Calculated properties

[PBEsol] SnSiGe2O8 [C2]: directional harmonic mean hole mass ⟨1/mh*⟩⁻¹ = 3.345 m_0, G_VRH = 19.40 GPa, Hill Young's modulus EH = 39.91 GPa, max. Γ phonon freq. (computed cell) = 1028 cm^-1, mixing energy relative to SnSi3O8 and SnGe3O8 in the C2 structure = 4.486 meV atom⁻¹
[PBEsol+U] zinc chromite [I41/amd], neutral Zn-site vacancy (V_Zn), 28-site supercell: net μ_spin per cell = 0.000 Bohr magnetons, largest local spin magnetic moment μ_spin = 2.771 Bohr magnetons
[r2SCAN] InAlSb2 [P3m1], (11-20) surface, 8.9 Å film: calculated minimum direct band gap = 1.650 eV
[PBE] NbSeBr (001) surface [F-43m], 5.2-Å-thick slab (remark: doubtful: it includes the strain energy of another functional's geometry): E_surf = 0.18 J m-2
[PBEsol] ε-cobalt monosilicide, Si-site Ga (Ga_Si), 1 in every 16 substituted: lattice parameter a = 4.399 angstrom, average distance from the dopant site to its 13 nearest neighbors = 2.553 angstrom, relative variation of the volume per atom = 0.844 %
[PBEsol+D3] Ba4SeS3 [Pm-3m]: volume = 32.3 Å3/atom
[LDA] Pb3Sn2S3Se2 [Cm], neutral Sn-on-Se antisite (site 1 of 2), 30-atom cell, from the pure elements (remark: doubtful: it includes the strain energy of another functional's geometry): ΔEf = 2.38 eV
[PET-MAD-S 1.6 (machine-learned potential)] Zr2SiGe [Pmn21]: compression modulus = 122 GPa